Q: What does perturbation theory for the dielectric response (r2SCAN) give for orthorhombic Ca3PbS4 [Pmmm, #47]?
A: The high-frequency dielectric constant ε_∞ used in the polaron model is 6.08.

Q: What does hybrid DFT (HSE06) give for orthorhombic Mg2ZnSe2S [Cmc21, #36]?
A: The formation enthalpy is -1.27 eV/atom.

Task: estimate the DFT (r2SCAN) result for Fe3Co2 [R-3m].
Answer: largest atom-resolved magnetic moment 3.00 μB, saturation magnetic polarisation J_s 2.47 T, absolute DOS spin polarization at E_F 37 % and energy by which FM order is favored over the best competing order 231 meV per magnetic atom
Measurements on Co0.4Fe0.6 (alloy) find a saturation magnetisation of 2.43 T (film, electrodeposited with boron reducer, annealed at 200 C).

Task: estimate the hybrid DFT (HSE06) result for monoclinic CaY2Te4 [C2/m, #12].
Answer: computed smallest direct gap 1.94 eV, computed E_g (with SOC) 1.32 eV, ρ 4.91 g cm⁻³ and energy relative to the most stable decomposition products -2 meV/atom

Task: estimate the hybrid DFT (HSE06) result for monoclinic CaLaAl3O7 [P21, #4].
Answer: lattice contribution to the a-axis thermal conductivity at 300 K (HSE06 + BTE) 1.57 W/m·K, lattice contribution to the thermal conductivity along b at 300 K (Boltzmann transport, HSE06 hybrid functional) 1.92 W/m·K, HSE06 κ_ph(300 K) along the crystallographic c axis from the Peierls–Boltzmann equation 1.98 W/m·K, κ-weighted median phonon MFP (HSE06, BTE, 300 K) 7.1 nm, orientation-averaged phonon thermal conductivity at 300 K excluding phonon-isotope scattering (BTE with the HSE06 hybrid functional) 1.83 W/m·K and fraction of the scattering of heat-carrying phonons arising from four-phonon (4ph) processes in an HSE06 Boltzmann transport calculation at 300 K 17.6 %

Q: What does DFT (r2SCAN) give for orthorhombic Pr3Mg2Ga9 [Immm, #71] (remark: 4f moments left out)?
A: The net spin moment is 0.00 μB per atom.

Q: What does DFT (r2SCAN) give for orthorhombic Mg3Zn2Ga3 [Cmcm, #63]?
A: The shear elastic modulus is 22 GPa and the E is 59 GPa.

Q: What does r2SCAN's bands fitted to HSE06's (with spin-orbit coupling) give for orthorhombic ZnBe2Te3 [Imm2, #44] (temperature: 600, bands: hse06, carriers: holes, doping: 19)?
A: The energy gap E_g of the band structure used, at the HSE06+SOC level is 2.36 eV.

Q: What does DFT (r2SCAN) give for a (110) slab of monoclinic PdTe5 [P2/m, #10]?
A: The specific surface energy is 0.19 J m-2.

Task: estimate the r2SCAN, harmonic result for orthorhombic Ca3Pd2Zn9 [Immm, #71].
Answer: softest optical mode frequency at the Γ point (r2SCAN, negative for an unstable mode) 52 cm^-1, r2SCAN maximum zone-center phonon frequency without the nonanalytic correction 225 cm^-1, lowest phonon frequency at cell-doubling wave vectors from r2SCAN (negative values denote imaginary modes) 30 cm^-1, phonon ω_min (r2SCAN, negative if imaginary, else 0) 0 cm^-1, maximum phonon wavenumber at the r2SCAN level 229 cm^-1 and average phonon frequency ⟨ω⟩ calculated with r2SCAN 135 cm^-1

Task: estimate the DFT (r2SCAN) result for a (100) slab of tetragonal ScHf4N4 [I4/m, #87].
Answer: specific surface energy 2.05 J m-2

Task: estimate the r2SCAN+U result for rhombohedral CrTiN2 [R-3m, #166].
Answer: V/N 9.3 Å^3/atom

Task: estimate the DFT (r2SCAN) result for a (211) slab of cubic TiV6Ge [Pm-3, #200].
Answer: specific surface energy 2.46 J m-2

Task: estimate the G0W0@PBEsol result for orthorhombic MgCu2 [Cmcm, #63] (start: PBEsol).
Answer: electron lifetime at 2 eV (G0W0 on PBEsol) 11.1 fs, electron inelastic mean free path at 2 eV (G0W0 on top of PBEsol) 11.5 nm, hole lifetime at 2 eV (G0W0 on PBEsol) 21.7 fs, hole inelastic mean free path at 2 eV (G0W0 on top of PBEsol) 3.2 nm and electron inelastic mean free path at 5 eV (G0W0 on top of PBEsol) 2.5 nm

Q: What does DFT (r2SCAN) give for cubic HfMn3Pd12 [Im-3m, #229]?
A: The net spin moment is 0.87 μB per atom.

Task: estimate the r2SCAN+U result for Fe4(P4O13)(PO4)(P2O7) [P-1].
Answer: shear elastic modulus 42 GPa and E 109 GPa

Task: estimate the DFT (r2SCAN) result for the (001) surface of Sc2CoGe2 [C2/m].
Answer: specific surface energy 1.38 J m-2

Q: What does DFT (r2SCAN) give for a (221) slab of cubic YPb3 [Pm-3m, #221]?
A: The specific surface energy is 0.46 J m-2.

Q: What does DFT (r2SCAN) give for tetragonal Ca2AuIn8 [P4/mmm, #123]?
A: The incompressibility is 48 GPa.

Q: What does DFT (r2SCAN) give for cubic niobium iron antimonide [F-43m, #216]?
A: The ρ is 8.64 g cm⁻³, the energy relative to the most stable decomposition products is -19 meV/atom and the E_coh is 4.80 eV/atom.

Task: estimate the AMSET without the carriers' screening of phonons (r2SCAN's bands fitted to HSE06's, with spin-orbit coupling) result for rhombohedral InSb3Se6 [R3m, #160].
Answer: relative contribution of polar optical phonons to electron scattering in the pure crystal at 600 K 92 %, best-to-worst-axis S²σ ratio at 600 K from AMSET, at the electron concentration that maximizes the best-axis S²σ 1.0, peak n-type thermoelectric power factor S²σ at 600 K along the most favorable axis, from AMSET 13.1 μW/(cm K²), electrical conductivity at an electron concentration of 10¹⁹ cm⁻³ and 600 K (AMSET) 137 S/cm and μ_e (n = 10¹⁹ cm⁻³, 600 K, AMSET) 85 cm² V⁻¹ s⁻¹

Q: What does DFT (r2SCAN) give for orthorhombic LiBa2Sn6 [Cmmm, #65]?
A: The incompressibility is 34 GPa.

Task: estimate the DFT (r2SCAN) result for a (102) slab of orthorhombic La3RhSn [Pnma, #62].
Answer: electron work function 3.14 eV

Task: estimate the DFT (r2SCAN) result for tetragonal lithium aluminum selenide [I-42d, #122].
Answer: phonon thermal conductivity κ_ph in the direction where it is highest, from the Boltzmann equation with r2SCAN at 300 K 14.95 W/m·K

Task: estimate the Boltzmann equation in r2SCAN+U result for tetragonal BiNiO4 [I41md, #109].
Answer: proportion of κ_lat due to intermode phonon tunnelling at 300 K (Boltzmann transport, r²SCAN+U) 3.53 % and mean phonon Γ/ω at 300 K (r2SCAN+U BTE) 1.57 %

Task: estimate the DFT (r2SCAN) result for a (152) slab of orthorhombic RbAgHfSe3 [Cmcm, #63].
Answer: specific surface energy 0.34 J m-2

Q: What does HSE06+D3 give for rhombohedral Sr2SCl2 [R-3m, #166]?
A: The computed smallest direct gap is 5.22 eV, the computed E_g (with SOC) is 4.82 eV, the ρ is 3.23 g cm⁻³ and the energy relative to the most stable decomposition products is 73 meV/atom.

Task: estimate the DFT (r2SCAN) result for hexagonal BaAgZn [P63/mmc, #194].
Answer: shear elastic modulus 9 GPa and E 24 GPa

Task: estimate the hybrid DFT (HSE06) result for monoclinic Na5TaO5 [C2/c, #15] (temperature: 300).
Answer: HSE06 κ_ph(300 K) along the crystallographic c axis from the Peierls–Boltzmann equation 2.69 W/m·K

Q: What does G0W0@r2SCAN (with r2SCAN's spin-orbit coupling added) give for Bi2Ga2Al2O9 [Pbam]?
A: The computed direct QP gap (G₀W₀+SOC) is 4.71 eV and the computed G₀W₀+SOC gap difference E_g(direct) − E_g(fundamental) is 0.00 eV.

Q: What does Boltzmann equation in the hybrid HSE06 give for orthorhombic CaLu2O4 [Pnma, #62]?
A: The relative coherence contribution to the lattice thermal conductivity at 300 K (BTE, HSE06) is 19.00 %, the ratio of largest to smallest principal lattice thermal conductivity at 300 K from the phonon Boltzmann equation at the HSE06 level is 2.58, the smallest principal value of the HSE06 BTE lattice thermal conductivity tensor at 300 K is 1.72 W/m·K, the mean frequency-normalised phonon linewidth at 300 K from HSE06 Boltzmann transport is 4.50 %, the average lattice thermal conductivity at 300 K from the Boltzmann transport equation (HSE06) is 2.66 W/m·K and the directionally averaged HSE06 κ_L at 300 K with 20 nm grains is 1.74 W/m·K.

Q: What does anisotropic Eliashberg theory in r2SCAN give for Y2PdGa [P21/m]?
A: The anisotropic Eliashberg T_c (r2SCAN) is 0.3 K.